Within r2SCAN, the (100) surface of MnP-type FeP (Pnma) (5.1 Å film) (remark: not the ground state; doubtful: it includes the strain energy of another functional's geometry) is found to have an E_surf of 2.31 J/m^2.
The (110) surface of TiNbRu2 (Fm-3m) (8.7 Å film) was studied in PBEsol, where its E_surf equals 2.38 J/m^2.
the (001) orthorhombic Ti3Sn surface (film 9.4 angstroms in thickness) was studied in PW91 (remark: doubtful: it includes the strain energy of another functional's geometry), where its E_surf equals 1.50 J/m^2.
Within r2SCAN, the (11-20) surface of WTiC2 (P-6m2) (7.2 Å film) is found to have an E_surf of 2.41 J/m^2.
the (11-20) InGa3AlP5 surface (R3m) (film 3.9 angstroms in thickness) was studied in PET-OMat-S (machine-learned potential), where its E_surf equals 0.55 J/m^2.
the (010) GeSiO4 surface (Cmmm) (film 6.1 angstroms in thickness) was studied in PBEsol, where its E_surf equals 0.89 J/m^2.
Within PBEsol, the (110) CsCl-type IrAl surface (film 6.3 angstroms in thickness) is found to have an E_surf of 2.22 J/m^2.
Within CHGNet 0.3.0 (machine-learned potential), the (110) NaSi2N3 surface (Cmc21) (film 14.3 angstroms in thickness) is found to have an E_surf of 1.13 J/m^2.
Within PBEsol+U, the (11-20) MgZnO2 surface (R-3m) (film 9.0 angstroms in thickness) (remark: doubtful: it includes the strain energy of another functional's geometry) is found to have an E_surf of 1.98 J/m^2.
the (010) ScCu2InO4 surface (C2/m) (film 8.1 angstroms in thickness) was studied in MACE-MPA-0+D3(BJ) (machine-learned potential), where its E_surf equals 1.27 J/m^2.
the (10-10) L11 PtCu surface (R-3m) (film 6.3 angstroms in thickness) was studied in PET-MAD-S 1.6 (machine-learned potential), where its E_surf equals 2.11 J/m^2.
Within rSCAN, the (11-20) γ-molybdenum monocarbide surface (film 10.2 angstroms in thickness) (remark: doubtful: it includes the strain energy of another functional's geometry) is found to have an E_surf of 3.53 J/m^2.